We ran HSE06 on r²SCAN geometries on Si on P's site at the Ga core of the perfect 60° dislocation in GaP (F-43m) (Burgers vector 1/2⟨110⟩, line along ⟨110⟩, glide plane (111), core structure: glide set, with a 5/7 ring and a single period, one defect per 15.4 Å of line) (remark: the same calculation in r2SCAN missed its lab check in Si; includes the potential of a charged line, which depends on the cell) and found that its binding energy to the dislocation in charge state -1 (positive = attractive) is 0.78 eV. We ran harmonic transition-state theory on optB88-vdW//rev-vdW-DF2 on the elementary step Si2Cl6* → SiCl2SiCl3* + Cl* on the Si termination of Mo3Si(110) at 5.2 nm⁻² I precoverage (1.35 nm² surface supercell) (remark: the same calculation in rev-vdW-DF2 missed its lab check on clean surfaces' barriers; a lower path may have been missed; only an estimate, as no saddle converged; may be too fast, as any rise to the separated fragments isn't counted) and found that its log10 k_fwd (s⁻¹) at 200 °C is 0.9, its log10 k_fwd (s⁻¹) at 300 °C is 2.8, its log10 k_fwd (s⁻¹) at 400 °C is 4.1 and its log10 of the probability of reaction per impinging gas molecule at 300 °C, provided the layer does not block it is -7.3. We ran r²SCAN on the complex formed by substitutional B on the Al site and substitutional Ca on the Al site in w-AlN (charge -1, Cs symmetry, local vibrational mode: the 2nd highest of 3) (remark: may lie within the host's longitudinal optical band) and found that its fraction of the mode's kinetic energy localized on the defect's B atom is 0.37, its normalized kinetic energy distribution (KED) weight in the mode for a neighboring N atom 1.45 Å away from the defect's B is 0.10, its fraction of the mode's kinetic energy on an N atom 1.57 Å from the defect's B (larger fraction of 2 such atoms) is 0.06, its fractional contribution to the mode's kinetic energy from the smaller contributor of 2 nitrogen atoms 1.57 Å from the defect's boron is 0.05 and its vibration angle of the defect's B atom with respect to the c-axis is 90 deg. When initially pristine α-Al2O3(1-102) after substitution of 2 F for each of 8.2 O atoms per nm² (surface unit cell of 1.22 nm²) is calculated with r²SCAN+rVV10 (remark: a rebuilt layer, which a real surface needn't reach), the mean Bader charge of added F bonded to 2 Al is -0.89 e and the mean F-Al bond distance for added F coordinated to 2 Al is 1.823 angstrom. We ran r²SCAN+rVV10 on the band of the wag of SiH2 bonded to two O (one mode per cell) at the reacting site after the step O-SiH2(NEt2)* + H2O → O-SiH2(OH)* + HNEt2 (earlier: SiH2(NEt2)2 binds at O-H and loses NEt2 as HNEt2) on amorphous InGaZnO4 with 6.9 OH per nm² (1.2 nm² cell) (remark: one small patch, and a learned potential made the glass; the product may have lower forms) and found that its relative weight of the specified vibration in the band is 63 %. We ran GGA-PBEsol on the tantalum-containing Σ = 7 (321)[-111] symmetrical tilt boundary in face-centred cubic Rh (solute coverage of 1.23 nm⁻²) (remark: the same calculation in r2SCAN missed its lab check) and found that its lowest segregation energy E_seg,min with respect to the most stable solute site in bulk Rh (negative if bound) is -0.12 eV. When F on O's site next to La on Hf's site in HfO2 (Pca21) (charge -1, spin 1/2, on the O site with 3 Hf at a mean 2.10 Å, about C1 symmetry, nucleus: Hf with 6 O at 2.07 to 2.40 Å and 1 F at 2.15 Å, with the most spin) is calculated with r²SCAN on HSE06 geometries (remark: this charge is never the stable one; the electron may be partly the host's own), the integrated spin magnetization in the atom's Voronoi volume is 0.269 electrons. We ran RPBE on r²SCAN geometries on substitutional vanadium on the Si site in RuSi (Pm-3m) and found that its μ(V) is 0 μ_B. We ran rev-vdW-DF2//r²SCAN+rVV10 on the reaction O-SiH3* + tBuOH → O-SiH2(OtBu)* + H2 (co-reactant's ligand exchange; following O-H* + SiH3(NiPr2) → O-SiH3* + HNiPr2; the grafted Si is bonded to one O of the surface) on α-cristobalite SiO2(101) with 4.9 single silanols per nm² (1.63 nm² cell) (remark: not checked against measurements) and found that its energy of adsorption of the unreacted species (exothermic taken as negative) is -0.92 eV, its overall reaction energy ΔE (isolated reactants → isolated products) is -1.33 eV, its ΔE_rxn from separated reactants to products still adsorbed on the surface is -1.38 eV and its energy required to desorb the gaseous product is 0.05 eV. When the gas-phase reaction SiH2(CH3)(N(CH3)2) + H2 → SiH3N(CH3)2 + CH4 is calculated with ωB97M-V//ωB97X-D3(BJ) (remark: this method missed its lab check on activation energies), the ΔH‡(298 K) relative to separated reactants on the singlet surface is 272.6 kJ mol⁻¹. When SiH3N(CH3)2* → N(CH3)2* + SiH3* on CH2CHCH2-precovered (1.7 nm⁻²) Ni/Si-terminated NiSi(111) (1.16 nm² surface supercell) is calculated with r²SCAN+rVV10//rev-vdW-DF2 (remark: the same calculation in rev-vdW-DF2 missed its lab check on clean surfaces' barriers; an adsorbed state may be short-lived), the activation energy (Ea) relative to the adsorbed reactant state is 0.22 eV. We ran r²SCAN+rVV10 on the etch step (*Si)2(*SiH)Si• + SF4(g) → (*Si)2(*SiH)SiF + SF3(g) (the dangling bond taking F from SF4) on hydrogen-passivated Si(100)-2×1 surface with one hydrogen atom on each dimer atom (1.18 nm² supercell) (remark: a structure isn't fully relaxed) and found that its final-state length of the newly formed Si–F bond is 1.62 angstrom. We ran r²SCAN+rVV10 on rev-vdW-DF2 geometries on an ordered monolayer of the amine C8H19N (R-NH2 → RNH2*, R = octyl) on adsorbate-free wurtzite-structure ZnO(10-10) (packing density 4.47 molecules/nm², 3 per supercell) (remark: not checked against measurements) and found that its SAM formation energy per molecule vs the unfunctionalized surface and gas-phase precursor (negative if exothermic) is -2.00 eV. We ran r²SCAN+rVV10 on the (0001) surface of C (P63/mmc) (graphitic structure, 20.0 Å slab, relaxed in the 1×1 cell, cut between atomic planes 3.33 Å apart, for the outermost C atom) and found that its q_Bader is 0.00 e. When an O atom (neighbours Ga at 1.88 Å (which has 4 O), Ga at 1.95 Å (4 O), In at 2.19 Å (6 O), In at 2.58 Å (6 O)) in amorphous 1:4:1 indium-gallium-zinc oxide (quenched structure 7, no defects, broadening of 1 eV, energy axis shifted so the ZnO peak matches experiment) is calculated with r²SCAN with a full core hole (remark: such values missed their lab check; a learned potential made the glass), the O K-edge absorption onset at a cross section of 0.25 Mb is 532.88 eV, the O K-edge XAS intensity-weighted average energy (IWAE, 528–548 eV) is 538.21 eV, the E_peak (O K-edge XAS, peak 1 of 2) is 534.7 eV and the energy of the 2nd of 2 peaks in the O K-edge XANES is 537.4 eV. When the reaction Pt(CH3)2(CO)2* → Pt(CH3)(CO)2* + CH3* on Si-terminated PtSi(011) (axes b < a < c) precovered with 2.5 H per nm² (1.58 nm² surface supercell) is calculated with rev-vdW-DF2 (remark: this method missed its lab check on clean surfaces' barriers; it may split as it lands), the activation energy (Ea) relative to the adsorbed reactant state is 0.17 eV.